compound & system & functional & remark & activation energy of non-dissociative desorption at 250 °C (Arrhenius) [eV] & log10 of the prefactor of molecular desorption in s⁻¹ at 250 °C & common logarithm of k$_{des}$ in s⁻¹ for the molecularly adsorbed species leaving intact at 150 °C & common logarithm of k$_{des}$ in s⁻¹ for the molecularly adsorbed species leaving intact at 250 °C & common logarithm of k$_{des}$ in s⁻¹ for the molecularly adsorbed species leaving intact at 350 °C \\
\hline
amorphous SiO$_2$ film surface with an areal OH density of 4.1/nm² & triethylaluminium adsorbed on a full inhibitor layer of (dimethylamino)trimethylsilane (bound by SiMe3(NMe2) + H* → SiC3H9* + C2H7N; 2.8 per nm²), slab cell with a surface area of 1.45 nm² & transition-state theory on r2SCAN+rVV10 & not checked against measurements; one patch of a glass that a learned potential made; the slab has a lower form; with estimated vibrations & 0.59 & 17.5 & 10.5 & 11.9 & 12.8 \\